Q: What does r2SCAN give for amorphous La0.7Ga0.3O1.5 on 4H-SiC (remark: a learned potential made the glass)?
A: The dielectric film density is 5.766 g cm⁻³ and the insulator's high-frequency relative permittivity ε∞ is 3.942.

Q: What does r2SCAN give for amorphous Sn0.6Sc0.4O1.8 on SiGe3 (remark: a learned potential made the glass; this method failed its lab check)?
A: The dielectric film density is 5.154 g cm⁻³ and the insulator's high-frequency relative permittivity ε∞ is 3.927.

Q: What does r2SCAN give for amorphous Ga0.7Al0.3O1.5 on top of Si (remark: a learned potential made the glass; this method failed its lab check)?
A: The dielectric film density is 4.323 g cm⁻³ and the insulator's high-frequency relative permittivity ε∞ is 3.113.

Q: What does r2SCAN give for amorphous B0.7Y0.3O1.5 on top of 4H-SiC (remark: a learned potential made the glass)?
A: The dielectric film density is 3.009 g cm⁻³ and the insulator's high-frequency relative permittivity ε∞ is 2.673.

Q: What does r2SCAN give for amorphous Y0.7P0.3O1.8 on GaN (remark: a learned potential made the glass)?
A: The dielectric film density is 4.245 g cm⁻³ and the insulator's high-frequency relative permittivity ε∞ is 3.169.

Q: What does r2SCAN give for amorphous Al0.6Ti0.4O1.7 on top of Si (remark: a learned potential made the glass; this method failed its lab check)?
A: The dielectric film density is 3.096 g cm⁻³ and the insulator's high-frequency relative permittivity ε∞ is 3.406.

Q: What does r2SCAN give for amorphous B2Ti2O7 on top of AlGaAs2 (remark: a learned potential made the glass; this method failed its lab check)?
A: The dielectric film density is 2.398 g cm⁻³ and the insulator's high-frequency relative permittivity ε∞ is 3.129.

Task: estimate the r2SCAN result for amorphous Ge0.5Ta0.5O1.37N0.59 on 4H-SiC (remark: a learned potential made the glass).
Answer: dielectric film density 5.952 g cm⁻³ and insulator's high-frequency relative permittivity ε∞ 4.068

Task: estimate the r2SCAN result for amorphous Hf0.6B0.4O1.8 on top of 4H-SiC (remark: a learned potential made the glass).
Answer: dielectric film density 6.432 g cm⁻³ and insulator's high-frequency relative permittivity ε∞ 3.334

Task: estimate the r2SCAN result for amorphous Y0.9Ga0.1O1.5 on Si (remark: a learned potential made the glass; this method failed its lab check).
Answer: dielectric film density 4.953 g cm⁻³ and insulator's high-frequency relative permittivity ε∞ 3.749

Q: What does r2SCAN give for amorphous Si0.9Zn0.1O1.9 on top of 4H-SiC (remark: a learned potential made the glass)?
A: The dielectric film density is 2.321 g cm⁻³ and the insulator's high-frequency relative permittivity ε∞ is 2.149.

Q: What does r2SCAN give for amorphous Ga0.9La0.1O1.09N0.27 on top of 4H-SiC (remark: a learned potential made the glass)?
A: The dielectric film density is 5.216 g cm⁻³ and the insulator's high-frequency relative permittivity ε∞ is 3.881.